Simulation summary

PET-OMat-S (machine-learned potential) run on CoV [Pm-3m], Mn_Co center, 1-in-16 replacement finished: substitution energy E_sub = -0.3 eV
r2SCAN run on BaPd5 [P6/mmm], Cu_Pd center (8-fold site), 1-in-30 replacement finished: substitution energy E_sub = 0.1 eV
rSCAN run on Ta3Al2C [P4132], Si_Al center, 1-in-8 replacement (remark: doubtful: it includes the strain energy of another functional's geometry) finished: substitution energy E_sub = 0.4 eV
rMS-RPBEl run on CsCl-type ScPd, Cd_Pd center, 1-in-16 replacement (remark: doubtful: it includes the strain energy of another functional's geometry) finished: substitution energy E_sub = 1.4 eV
WC run on Ag2Cr2O7 [P-1], Pb_Ag center (5-fold site), 1-in-8 replacement (remark: doubtful: it includes the strain energy of another functional's geometry) finished: substitution energy E_sub = -1.6 eV
PET-OMat-S (machine-learned potential) run on chalcopyrite AgInS2, Na_In center, 1-in-8 replacement finished: substitution energy E_sub = 1.2 eV
HSE06 run on Sc4TiN4 [I4/m], W substituting for Sc, 1 in 16 (remark: doubtful: it includes the strain energy of another functional's geometry) finished: substitution energy E_sub = 2.9 eV
r2SCAN run on Ca3V2O8 [C2/m], Zr_V center, 1-in-8 replacement finished: substitution energy E_sub = 1.9 eV
PBEsol run on LaY3O6 [R3], Lu_La center, 1-in-4 replacement finished: substitution energy E_sub = -0.2 eV
vdW-DF-cx run on 1T-TiTe2 [P-3m1], Pt_Ti center, 1-in-9 replacement (remark: doubtful: it includes the strain energy of another functional's geometry) finished: substitution energy E_sub = 2.0 eV
r2SCAN run on Ga3Al5As7Sb [Cm], Sn_Ga center (site 2 of 3), 1-in-6 replacement (remark: doubtful) finished: substitution energy E_sub = 1.7 eV
revTPSS run on Pb7S3Se4 [C2/m], Br_S center (site 1 of 2), 1-in-9 replacement (remark: doubtful: it includes the strain energy of another functional's geometry) finished: substitution energy E_sub = 0.1 eV